compound, symmetry, case, functional, remark, substitution energy E_sub [eV]
Si4Sn, C2/c, "P(Si) center (site 2 of 4), 1 out of 24", LDA, doubtful: it includes the strain energy of another functional's geometry, 0.01